Relaxed structures from a DFT study of Cl substituting for Al at the coincidence interface of NiAl(110) with two sheets of graphene

They can include metastable forms and reference structures, such as a clean host or a free molecule. Learned potentials proposed many of the starting structures, and made any amorphous part.

A periodic cell (Al63ClNi64), relaxed in r2SCAN+rVV10:
128
Lattice="11.4287 0 0 0 11.4287 0 0 0 11.4287" pbc="T T T"
Ni 5.721 0.002 0.004
Ni 8.565 0 0.003
Ni 5.721 2.857 0.002
Ni 8.566 2.856 0.002
Ni 0.002 5.721 0.002
Ni 2.857 5.721 0.003
Ni 5.719 5.719 0.003
Ni 8.567 5.72 0.002
Ni 0.002 8.565 0.003
Ni 2.858 8.565 0.002
Ni 5.718 8.568 0.003
Ni 8.567 8.568 0.002
Cl 1.43 1.429 0.97
Al 7.143 1.429 1.439
Al 4.298 4.296 1.435
Al 7.144 4.29 1.43
Al 9.99 4.297 1.433
Al 1.429 7.143 1.439
Al 4.291 7.143 1.431
Al 7.144 7.143 1.432
Al 9.996 7.143 1.43
Al 4.297 9.989 1.435
Al 7.143 9.996 1.431
Al 9.99 9.99 1.433
Al 4.333 1.431 1.459
Al 9.955 1.427 1.456
Al 1.429 4.332 1.458
Al 1.429 9.954 1.459
Ni 2.908 2.908 2.898
Ni 5.73 2.873 2.877
Ni 8.56 2.871 2.874
Ni 11.379 2.908 2.896
Ni 2.871 5.727 2.875
Ni 5.722 5.72 2.864
Ni 8.567 5.72 2.864
Ni 11.414 5.728 2.876
Ni 2.872 8.558 2.876
Ni 5.721 8.565 2.863
Ni 8.566 8.566 2.863
Ni 11.415 8.558 2.876
Ni 2.908 11.381 2.896
Ni 5.728 11.415 2.875
Ni 8.559 11.416 2.875
Ni 11.381 11.379 2.897
Al 1.43 1.43 4.259
Al 4.283 1.43 4.289
Al 7.144 1.429 4.293
Al 10.005 1.429 4.288
Al 1.43 4.282 4.289
Al 4.294 4.293 4.3
Al 7.144 4.294 4.299
Al 9.993 4.293 4.3
Al 1.429 7.143 4.294
Al 4.295 7.143 4.298
Al 7.144 7.143 4.295
Al 9.992 7.143 4.299
Al 1.43 10.004 4.288
Al 4.293 9.993 4.299
Al 7.143 9.992 4.298
Al 9.993 9.993 4.299
Ni 0.001 -0.001 5.727
Ni 2.859 0 5.727
Ni 5.713 0.001 5.716
Ni 8.572 0.002 5.717
Ni -0.001 2.858 5.728
Ni 2.858 2.859 5.728
Ni 5.716 2.856 5.718
Ni 8.573 2.856 5.718
Ni 0.003 5.714 5.717
Ni 2.857 5.713 5.717
Ni 5.718 5.718 5.722
Ni 8.569 5.717 5.723
Ni 0.002 8.573 5.716
Ni 2.857 8.571 5.717
Ni 5.718 8.569 5.722
Ni 8.569 8.569 5.723
Al 1.43 1.429 7.123
Al 4.29 1.429 7.146
Al 7.143 1.429 7.143
Al 9.997 1.428 7.146
Al 1.429 4.29 7.146
Al 4.292 4.29 7.144
Al 7.144 4.288 7.143
Al 9.996 4.291 7.144
Al 1.429 7.143 7.143
Al 4.288 7.143 7.143
Al 7.144 7.143 7.144
Al 9.999 7.144 7.142
Al 1.43 9.996 7.146
Al 4.291 9.996 7.144
Al 7.143 9.998 7.142
Al 9.995 9.996 7.144
Ni 2.868 2.868 8.57
Ni 5.725 2.861 8.565
Ni 8.564 2.862 8.567
Ni 11.418 2.868 8.57
Ni 2.863 5.723 8.566
Ni 5.721 5.72 8.569
Ni 8.567 5.721 8.57
Ni 11.425 5.725 8.565
Ni 2.861 8.562 8.565
Ni 5.721 8.566 8.569
Ni 8.566 8.567 8.569
Ni 11.424 8.563 8.565
Ni 2.869 11.418 8.57
Ni 5.723 11.424 8.565
Ni 8.561 11.425 8.564
Ni 11.418 11.417 8.568
Al 1.428 1.428 9.879
Al 4.306 1.429 9.986
Al 7.143 1.428 9.998
Al 9.98 1.428 9.986
Al 1.429 4.306 9.986
Al 4.301 4.3 9.992
Al 7.143 4.289 10.001
Al 9.986 4.301 9.992
Al 1.429 7.143 9.998
Al 4.289 7.143 10.001
Al 7.143 7.143 10.001
Al 9.998 7.143 10.001
Al 1.428 9.98 9.986
Al 4.301 9.986 9.992
Al 7.143 9.998 10.001
Al 9.986 9.986 9.992
Ni 2.921 2.921 11.391
Ni 11.366 2.922 11.387
Ni 2.92 11.365 11.391
Ni 11.364 11.365 11.388

A periodic cell (Al63ClNi64), relaxed in r2SCAN+rVV10:
128
Lattice="11.4287 0 0 0 11.4287 0 0 0 11.4287" pbc="T T T"
Ni 5.727 -0.001 0.001
Ni 5.728 2.858 -0.001
Ni 0.003 5.721 0.001
Ni 5.717 5.713 0.003
Ni 0.003 8.564 0.002
Ni 5.716 8.573 0.002
Cl 0.984 1.428 1.431
Al 4.26 1.431 1.431
Al 7.124 1.429 1.429
Al 9.882 1.427 1.428
Al 1.457 4.332 1.429
Al 4.288 4.282 1.43
Al 7.146 4.29 1.429
Al 9.987 4.306 1.429
Al 1.439 7.143 1.43
Al 4.293 7.142 1.43
Al 7.143 7.143 1.429
Al 9.998 7.143 1.429
Al 1.458 9.953 1.43
Al 4.288 10.003 1.43
Al 7.146 9.996 1.43
Al 9.987 9.981 1.428
Ni 5.727 -0.001 2.859
Ni 2.898 2.908 2.91
Ni 5.729 2.859 2.859
Ni 8.571 2.867 2.868
Ni 11.389 2.921 2.92
Ni 0.002 5.721 2.858
Ni 2.875 5.727 2.872
Ni 5.718 5.713 2.857
Ni 8.567 5.723 2.863
Ni 0.002 8.564 2.858
Ni 2.876 8.557 2.873
Ni 5.718 8.571 2.857
Ni 8.566 8.563 2.862
Ni 2.898 11.38 2.909
Ni 8.57 11.418 2.869
Ni 11.391 11.365 2.921
Al 1.458 1.43 4.333
Al 4.289 1.429 4.284
Al 7.146 1.428 4.291
Al 9.987 1.428 4.306
Al 1.434 4.296 4.298
Al 4.3 4.293 4.295
Al 7.145 4.29 4.292
Al 9.993 4.3 4.302
Al 1.431 7.143 4.291
Al 4.298 7.143 4.295
Al 7.143 7.143 4.289
Al 10.001 7.143 4.29
Al 1.435 9.989 4.297
Al 4.299 9.992 4.295
Al 7.144 9.995 4.291
Al 9.993 9.986 4.301
Ni 0.004 0.001 5.721
Ni 5.716 0.001 5.714
Ni 0.002 2.856 5.721
Ni 2.875 2.872 5.729
Ni 5.719 2.855 5.715
Ni 8.567 2.861 5.725
Ni 0.004 5.719 5.72
Ni 2.864 5.72 5.721
Ni 5.723 5.717 5.717
Ni 8.569 5.72 5.721
Ni 0.002 8.568 5.719
Ni 2.863 8.564 5.722
Ni 5.723 8.569 5.718
Ni 8.569 8.566 5.721
Ni 2.875 11.415 5.728
Ni 8.565 11.425 5.724
Al 1.439 1.429 7.143
Al 4.293 1.429 7.143
Al 7.143 1.428 7.144
Al 9.999 1.428 7.144
Al 1.43 4.289 7.144
Al 4.299 4.293 7.144
Al 7.143 4.287 7.144
Al 10.002 4.289 7.143
Al 1.433 7.143 7.144
Al 4.294 7.143 7.144
Al 7.144 7.143 7.144
Al 10.001 7.143 7.143
Al 1.432 9.996 7.143
Al 4.298 9.992 7.143
Al 7.142 9.998 7.143
Al 10.001 9.998 7.143
Ni 0.003 -0.001 8.565
Ni 5.716 0.001 8.572
Ni 0.002 2.856 8.565
Ni 2.874 2.87 8.559
Ni 5.718 2.855 8.573
Ni 8.567 2.861 8.564
Ni 0.002 5.72 8.567
Ni 2.863 5.719 8.566
Ni 5.723 5.717 8.569
Ni 8.57 5.72 8.567
Ni 0.002 8.568 8.567
Ni 2.862 8.566 8.566
Ni 5.723 8.568 8.569
Ni 8.569 8.566 8.566
Ni 2.875 11.416 8.559
Ni 8.564 11.424 8.562
Al 1.456 1.428 9.954
Al 4.288 1.429 10.004
Al 7.146 1.428 9.996
Al 9.987 1.428 9.98
Al 1.433 4.296 9.99
Al 4.3 4.293 9.992
Al 7.144 4.29 9.996
Al 9.993 4.3 9.986
Al 1.431 7.143 9.996
Al 4.298 7.143 9.992
Al 7.142 7.143 9.999
Al 10.001 7.143 9.998
Al 1.434 9.99 9.99
Al 4.299 9.993 9.992
Al 7.143 9.996 9.996
Al 9.993 9.986 9.986
Ni 2.897 2.909 11.379
Ni 8.57 2.868 11.418
Ni 11.387 2.921 11.367
Ni 2.875 5.728 11.415
Ni 8.564 5.725 11.425
Ni 2.876 8.558 11.414
Ni 8.565 8.563 11.424
Ni 2.897 11.378 11.38
Ni 8.569 11.416 11.418
Ni 11.388 11.366 11.364

A periodic cell (Al53C80ClNi54), relaxed in r2SCAN+rVV10 with the first 58 atoms held:
188
Lattice="8.5725 0 0 0 12.1234 0 -4.1205 0 20.717" pbc="T T T"
C -2.242 1.199 15.523
C -0.816 1.199 15.523
C 2.044 1.199 15.521
C 3.47 1.199 15.521
C -2.959 2.412 15.52
C -0.099 2.412 15.523
C 1.327 2.412 15.523
C 4.187 2.412 15.52
C -2.242 3.624 15.518
C -0.817 3.624 15.521
C 2.045 3.624 15.52
C 3.47 3.624 15.517
C -2.959 4.836 15.518
C -0.098 4.836 15.52
C 1.327 4.836 15.518
C 4.188 4.836 15.517
C -2.242 6.049 15.521
C -0.816 6.049 15.519
C 2.044 6.049 15.517
C 3.47 6.049 15.518
C -2.959 7.262 15.518
C -0.098 7.261 15.52
C 1.327 7.261 15.518
C 4.188 7.262 15.517
C -2.242 8.473 15.518
C -0.817 8.473 15.521
C 2.045 8.473 15.52
C 3.47 8.473 15.517
C -2.959 9.685 15.52
C -0.099 9.686 15.523
C 1.327 9.686 15.523
C 4.187 9.686 15.52
C -2.242 10.898 15.523
C -0.816 10.898 15.523
C 2.044 10.899 15.521
C 3.47 10.899 15.521
C -2.96 12.11 15.522
C -0.098 12.11 15.523
C 1.327 12.11 15.521
C 4.188 12.11 15.52
Al -2.02 2.006 19.077
Al 0.838 2.009 19.075
Al 3.696 2.007 19.075
Al -2.019 6.049 19.073
Al 0.839 6.049 19.079
Al 3.695 6.049 19.073
Al -2.02 10.091 19.077
Al 0.838 10.088 19.075
Al 3.696 10.09 19.075
Ni -3.449 4.03 19.255
Ni -0.593 4.028 19.253
Ni 2.267 4.027 19.254
Ni -3.449 8.068 19.255
Ni -0.593 8.07 19.253
Ni 2.267 8.07 19.254
Ni -3.45 12.11 19.255
Ni -0.588 12.11 19.254
Ni 2.263 12.11 19.255
Al 2.1 4.03 0.447
Al 4.959 4.03 0.446
Al 7.816 4.029 0.449
Al 2.1 8.068 0.447
Al 4.959 8.068 0.446
Al 7.816 8.069 0.449
Al 2.103 12.111 0.445
Al 4.957 12.111 0.446
Al 7.815 12.111 0.444
Ni 0.672 2.007 0.467
Ni 3.53 2.01 0.471
Ni 6.387 2.009 0.466
Ni 0.672 6.049 0.469
Ni 3.528 6.049 0.47
Ni 6.39 6.049 0.47
Ni 0.672 10.091 0.467
Ni 3.53 10.088 0.471
Ni 6.387 10.089 0.466
Ni 0.671 12.111 2.45
Al 2.102 2.009 2.473
Al 4.959 2.009 2.474
Al 7.816 2.009 2.473
Ni 0.676 4.028 2.463
Ni 3.529 4.027 2.459
Ni 6.386 4.029 2.462
Al 2.099 6.05 2.476
Al 4.959 6.05 2.474
Al 7.819 6.049 2.478
Ni 0.676 8.071 2.463
Ni 3.529 8.072 2.459
Ni 6.386 8.07 2.463
Al 2.102 10.091 2.473
Al 4.959 10.09 2.474
Al 7.816 10.089 2.473
Ni 3.533 12.111 2.462
Ni 6.386 12.111 2.451
Ni 0.68 2.006 4.493
Ni 3.531 2.012 4.498
Ni 6.385 2.015 4.491
Al -0.752 4.032 4.483
Al 2.105 4.029 4.494
Al 4.954 4.03 4.491
Ni 0.68 6.05 4.511
Ni 6.382 6.05 4.498
Ni 3.53 6.05 4.482
Al -0.753 8.068 4.484
Al 2.105 8.07 4.494
Al 4.955 8.07 4.491
Ni 0.68 10.094 4.493
Ni 3.532 10.088 4.498
Ni 6.385 10.084 4.491
Al -0.77 12.112 4.478
Al 2.103 12.111 4.472
Al 4.969 12.112 4.489
Ni 3.507 12.112 6.442
Al -0.758 2.015 6.484
Al 2.096 2.01 6.519
Al 4.973 1.984 6.515
Ni 0.669 4.033 6.501
Ni 3.536 4.003 6.514
Ni 6.386 4.039 6.483
Al -0.755 6.05 6.516
Al 2.116 6.05 6.518
Al 4.947 6.05 6.514
Ni 0.669 8.067 6.501
Ni 3.537 8.098 6.513
Ni 6.386 8.061 6.484
Al -0.758 10.086 6.485
Al 2.096 10.091 6.52
Al 4.974 10.116 6.516
Ni 0.668 12.112 6.455
Ni 6.396 12.112 6.513
Ni 0.626 2.021 8.416
Ni 3.545 2.01 8.43
Ni 6.446 2.058 8.397
Ni 0.685 6.051 8.433
Ni 3.525 6.051 8.438
Ni 6.39 6.051 8.422
Ni 6.447 10.045 8.397
Ni 0.625 10.079 8.416
Ni 3.545 10.092 8.431
Al 1.932 12.111 8.547
Al -0.758 4.049 8.618
Al 2.105 4.017 8.606
Al 4.966 4.048 8.6
Al -0.758 8.052 8.618
Al 2.105 8.085 8.607
Al 4.966 8.054 8.599
Al -0.799 12.112 8.596
Cl 4.008 12.114 9.535
C -1.546 2.438 12.231
C 1.316 2.438 12.242
C 5.602 2.437 12.246
C 0.598 3.65 12.197
C -0.827 3.65 12.193
C 3.459 3.65 12.21
C 4.884 3.65 12.205
C -1.546 4.863 12.172
C 1.316 4.863 12.172
C 2.741 4.863 12.173
C 5.602 4.863 12.174
C -0.827 6.076 12.165
C 0.597 6.076 12.161
C 3.46 6.076 12.163
C 4.883 6.075 12.166
C -1.546 7.288 12.173
C 1.316 7.288 12.173
C 2.741 7.288 12.175
C 5.602 7.288 12.175
C -0.827 8.501 12.195
C 0.598 8.501 12.199
C 3.459 8.501 12.213
C 4.884 8.501 12.208
C -1.546 9.713 12.233
C 1.316 9.713 12.245
C 5.602 9.714 12.25
C -1.546 0.014 12.279
C 1.317 0.014 12.298
C 2.739 0.014 12.344
C 5.602 0.014 12.316
C -0.827 1.226 12.26
C 0.597 1.227 12.267
C 3.458 1.227 12.327
C 4.884 1.227 12.312
C 2.741 2.438 12.26
C 2.741 9.713 12.263
C -0.827 10.924 12.261
C 0.597 10.924 12.268
C 3.458 10.924 12.331
C 4.884 10.924 12.315

A periodic cell (Al53C80ClNi54), relaxed in r2SCAN+rVV10 with the first 58 atoms held:
188
Lattice="8.5725 0 0 0 12.1234 0 -4.1205 0 20.717" pbc="T T T"
C -2.242 1.199 15.523
C -0.816 1.199 15.523
C 2.044 1.199 15.521
C 3.47 1.199 15.521
C -2.959 2.412 15.52
C -0.099 2.412 15.523
C 1.327 2.412 15.523
C 4.187 2.412 15.52
C -2.242 3.624 15.518
C -0.817 3.624 15.521
C 2.045 3.624 15.52
C 3.47 3.624 15.517
C -2.959 4.836 15.518
C -0.098 4.836 15.52
C 1.327 4.836 15.518
C 4.188 4.836 15.517
C -2.242 6.049 15.521
C -0.816 6.049 15.519
C 2.044 6.049 15.517
C 3.47 6.049 15.518
C -2.959 7.262 15.518
C -0.098 7.261 15.52
C 1.327 7.261 15.518
C 4.188 7.262 15.517
C -2.242 8.473 15.518
C -0.817 8.473 15.521
C 2.045 8.473 15.52
C 3.47 8.473 15.517
C -2.959 9.685 15.52
C -0.099 9.686 15.523
C 1.327 9.686 15.523
C 4.187 9.686 15.52
C -2.242 10.898 15.523
C -0.816 10.898 15.523
C 2.044 10.899 15.521
C 3.47 10.899 15.521
C -2.96 12.11 15.522
C -0.098 12.11 15.523
C 1.327 12.11 15.521
C 4.188 12.11 15.52
Al -2.02 2.006 19.077
Al 0.838 2.009 19.075
Al 3.696 2.007 19.075
Al -2.019 6.049 19.073
Al 0.839 6.049 19.079
Al 3.695 6.049 19.073
Al -2.02 10.091 19.077
Al 0.838 10.088 19.075
Al 3.696 10.09 19.075
Ni -3.449 4.03 19.255
Ni -0.593 4.028 19.253
Ni 2.267 4.027 19.254
Ni -3.449 8.068 19.255
Ni -0.593 8.07 19.253
Ni 2.267 8.07 19.254
Ni -3.45 12.11 19.255
Ni -0.588 12.11 19.254
Ni 2.263 12.11 19.255
Al 2.101 4.029 0.447
Al 4.957 4.029 0.448
Al 7.814 4.029 0.447
Al 2.101 8.068 0.447
Al 4.957 8.068 0.449
Al 7.814 8.067 0.447
Al 2.099 12.11 0.445
Al 4.958 12.11 0.445
Al 7.816 12.11 0.445
Ni 0.671 2.009 0.47
Ni 3.529 2.007 0.467
Ni 6.386 2.008 0.465
Ni 0.672 6.048 0.47
Ni 3.529 6.048 0.47
Ni 6.385 6.048 0.47
Ni 0.671 10.087 0.47
Ni 3.53 10.09 0.467
Ni 6.386 10.088 0.465
Al 2.099 2.007 2.472
Al 4.957 2.008 2.473
Al 7.814 2.008 2.473
Ni 0.672 4.025 2.459
Ni 3.525 4.026 2.463
Ni 6.387 4.027 2.462
Al 2.101 6.048 2.476
Al 4.955 6.048 2.478
Al 7.814 6.048 2.474
Ni 0.672 8.071 2.459
Ni 3.525 8.069 2.463
Ni 6.387 8.069 2.462
Al 2.099 10.089 2.472
Al 4.957 10.088 2.473
Al 7.814 10.088 2.473
Ni 0.667 12.11 2.461
Ni 3.53 12.11 2.45
Ni 6.388 12.11 2.451
Ni 0.668 2.009 4.497
Ni 3.521 2.004 4.492
Ni 6.388 2.013 4.49
Al -0.754 4.028 4.49
Al 2.096 4.027 4.494
Al 4.953 4.03 4.483
Ni 0.671 6.047 4.483
Ni 3.52 6.048 4.511
Ni 6.391 6.048 4.498
Al -0.753 8.067 4.49
Al 2.096 8.068 4.494
Al 4.953 8.066 4.483
Ni 0.669 10.086 4.497
Ni 3.521 10.092 4.492
Ni 6.389 10.082 4.491
Al -0.768 12.109 4.488
Al 2.098 12.11 4.471
Al 4.971 12.109 4.477
Ni 0.694 12.109 6.441
Al -0.773 1.981 6.515
Al 2.105 2.007 6.518
Al 4.958 2.012 6.484
Ni 0.664 4 6.513
Ni 3.532 4.031 6.5
Ni 6.387 4.036 6.483
Al -0.747 6.048 6.513
Al 2.084 6.047 6.518
Al 4.956 6.048 6.515
Ni 0.664 8.095 6.514
Ni 3.531 8.064 6.501
Ni 6.387 8.059 6.483
Al -0.773 10.114 6.515
Al 2.104 10.088 6.517
Al 4.958 10.083 6.484
Ni 3.533 12.109 6.454
Ni 6.377 12.109 6.513
Ni 0.658 2.007 8.429
Ni 3.574 2.019 8.415
Ni 6.324 2.053 8.396
Ni 0.674 6.047 8.438
Ni 3.516 6.047 8.432
Ni 6.383 6.048 8.421
Ni 6.325 10.041 8.396
Ni 0.659 10.088 8.43
Ni 3.572 10.077 8.415
Al 2.266 12.11 8.547
Al -0.766 4.043 8.598
Al 2.096 4.014 8.607
Al 4.958 4.046 8.618
Al 4.958 8.05 8.618
Al -0.766 8.051 8.599
Al 2.096 8.08 8.607
Al 4.998 12.109 8.595
Cl 0.186 12.109 9.531
C -1.526 2.409 12.245
C 2.76 2.41 12.245
C 5.622 2.41 12.231
C -0.807 3.623 12.207
C 0.617 3.622 12.213
C 3.478 3.622 12.199
C 4.903 3.622 12.193
C -1.526 4.835 12.175
C 1.335 4.835 12.176
C 2.76 4.835 12.173
C 5.622 4.835 12.173
C -0.807 6.047 12.167
C 0.617 6.048 12.163
C 3.479 6.047 12.162
C 4.903 6.048 12.165
C -1.526 7.26 12.175
C 1.335 7.26 12.176
C 2.76 7.26 12.173
C 5.622 7.26 12.173
C -0.807 8.472 12.207
C 0.617 8.473 12.212
C 3.478 8.473 12.199
C 4.903 8.473 12.194
C -1.526 9.686 12.245
C 2.76 9.685 12.245
C 5.622 9.685 12.231
C -0.807 1.199 12.31
C 0.618 1.199 12.331
C 3.479 1.199 12.269
C 4.903 1.199 12.258
C 1.336 2.41 12.265
C 1.336 9.685 12.264
C -0.807 10.896 12.31
C 0.618 10.896 12.331
C 3.479 10.896 12.269
C 4.903 10.896 12.258
C -1.526 12.109 12.31
C 2.76 12.109 12.301
C 5.622 12.109 12.275
C 1.337 12.109 12.351

A periodic cell (Al53C80ClNi54), relaxed in r2SCAN+rVV10 with the first 58 atoms held:
188
Lattice="8.5725 0 0 0 12.1234 0 -4.1205 0 20.717" pbc="T T T"
C -2.242 1.199 15.523
C -0.816 1.199 15.523
C 2.044 1.199 15.521
C 3.47 1.199 15.521
C -2.959 2.412 15.52
C -0.099 2.412 15.523
C 1.327 2.412 15.523
C 4.187 2.412 15.52
C -2.242 3.624 15.518
C -0.817 3.624 15.521
C 2.045 3.624 15.52
C 3.47 3.624 15.517
C -2.959 4.836 15.518
C -0.098 4.836 15.52
C 1.327 4.836 15.518
C 4.188 4.836 15.517
C -2.242 6.049 15.521
C -0.816 6.049 15.519
C 2.044 6.049 15.517
C 3.47 6.049 15.518
C -2.959 7.262 15.518
C -0.098 7.261 15.52
C 1.327 7.261 15.518
C 4.188 7.262 15.517
C -2.242 8.473 15.518
C -0.817 8.473 15.521
C 2.045 8.473 15.52
C 3.47 8.473 15.517
C -2.959 9.685 15.52
C -0.099 9.686 15.523
C 1.327 9.686 15.523
C 4.187 9.686 15.52
C -2.242 10.898 15.523
C -0.816 10.898 15.523
C 2.044 10.899 15.521
C 3.47 10.899 15.521
C -2.96 12.11 15.522
C -0.098 12.11 15.523
C 1.327 12.11 15.521
C 4.188 12.11 15.52
Al -2.02 2.006 19.077
Al 0.838 2.009 19.075
Al 3.696 2.007 19.075
Al -2.019 6.049 19.073
Al 0.839 6.049 19.079
Al 3.695 6.049 19.073
Al -2.02 10.091 19.077
Al 0.838 10.088 19.075
Al 3.696 10.09 19.075
Ni -3.449 4.03 19.255
Ni -0.593 4.028 19.253
Ni 2.267 4.027 19.254
Ni -3.449 8.068 19.255
Ni -0.593 8.07 19.253
Ni 2.267 8.07 19.254
Ni -3.45 12.11 19.255
Ni -0.588 12.11 19.254
Ni 2.263 12.11 19.255
Al 2.102 4.026 0.444
Al 4.96 4.026 0.444
Al 7.814 4.026 0.445
Al 2.101 8.068 0.449
Al 4.958 8.069 0.446
Al 7.817 8.069 0.447
Al 2.101 12.107 0.448
Al 4.958 12.106 0.448
Al 7.816 12.107 0.447
Ni 0.672 2.006 0.466
Ni 3.531 2.005 0.465
Ni 6.387 2.003 0.47
Ni 0.672 6.046 0.466
Ni 3.529 6.048 0.465
Ni 6.388 6.049 0.47
Ni 0.673 10.088 0.47
Ni 3.529 10.088 0.47
Ni 6.388 10.087 0.47
Ni 0.674 4.024 2.449
Ni 3.533 4.024 2.45
Al 2.102 2.002 2.471
Al 4.959 2.002 2.472
Al 7.816 2.003 2.471
Ni 6.384 4.024 2.461
Al 2.101 6.045 2.473
Al 4.959 6.045 2.473
Al 7.816 6.044 2.473
Ni 0.67 8.063 2.463
Ni 3.532 8.065 2.462
Ni 6.388 8.062 2.458
Al 2.1 10.085 2.478
Al 4.958 10.085 2.474
Al 7.819 10.085 2.476
Ni 0.67 12.107 2.462
Ni 3.532 12.106 2.462
Ni 6.389 12.108 2.459
Ni 0.667 2.003 4.49
Ni 3.534 1.993 4.488
Ni 6.387 1.997 4.496
Al -0.757 4.021 4.471
Al 2.117 4.021 4.476
Al 4.95 4.021 4.487
Ni 0.667 6.038 4.493
Ni 3.534 6.048 4.492
Ni 6.386 6.044 4.498
Al -0.759 8.062 4.493
Al 2.099 8.064 4.483
Al 4.965 8.063 4.49
Ni 0.666 10.082 4.51
Ni 3.537 10.082 4.498
Ni 6.388 10.083 4.482
Al -0.758 12.103 4.493
Al 2.099 12.1 4.482
Al 4.964 12.102 4.49
Ni 6.412 4.017 6.441
Ni 6.384 0.004 6.513
Al -0.746 1.996 6.515
Al 2.105 1.992 6.482
Al 4.945 2.022 6.511
Ni 0.681 4.018 6.451
Ni 3.524 4.018 6.512
Al -0.749 6.039 6.519
Al 2.105 6.045 6.484
Al 4.947 6.013 6.518
Ni 6.384 8.033 6.513
Ni 0.676 8.063 6.5
Ni 3.534 8.068 6.483
Al -0.769 10.08 6.516
Al 2.102 10.079 6.515
Al 4.972 10.08 6.514
Ni 0.679 12.096 6.5
Ni 3.533 12.091 6.483
Ni 3.473 1.947 8.394
Ni 0.724 1.982 8.414
Ni 6.376 1.992 8.422
Ni 6.379 6.035 8.433
Ni 0.721 6.05 8.416
Ni 3.472 6.083 8.396
Ni 0.661 10.078 8.431
Ni 3.529 10.078 8.422
Ni 6.397 10.075 8.436
Al -0.581 4.015 8.541
Al 2.146 4.017 8.594
Al -0.757 8.043 8.611
Al 2.105 8.076 8.613
Al 4.954 8.074 8.599
Al -0.757 12.112 8.605
Al 2.105 12.078 8.619
Al 4.956 12.079 8.596
Cl 5.925 3.996 9.535
C -0.866 1.2 12.229
C 0.559 1.2 12.216
C 3.42 1.2 12.224
C 4.845 1.2 12.237
C 1.277 2.411 12.248
C 0.558 6.048 12.245
C -1.585 7.26 12.226
C 1.277 7.259 12.204
C 2.702 7.26 12.205
C 5.564 7.26 12.228
C -0.866 8.472 12.181
C 0.559 8.472 12.178
C 3.42 8.472 12.18
C 4.845 8.472 12.181
C -1.585 9.685 12.164
C 1.277 9.685 12.162
C 2.702 9.685 12.162
C 5.564 9.685 12.165
C -0.866 10.898 12.167
C 0.558 10.897 12.164
C 3.42 10.897 12.165
C 4.845 10.898 12.168
C -1.584 12.11 12.193
C 1.277 12.11 12.181
C 2.702 12.11 12.182
C 5.563 12.111 12.193
C -1.585 2.411 12.29
C 2.701 2.411 12.254
C 5.563 2.411 12.304
C -0.866 3.624 12.313
C 0.558 3.623 12.276
C 3.421 3.623 12.296
C 4.843 3.623 12.345
C -1.584 4.837 12.337
C 1.277 4.836 12.266
C 2.701 4.836 12.272
C -0.866 6.047 12.272
C 3.421 6.048 12.253
C 4.845 6.047 12.283
C 5.563 4.837 12.355
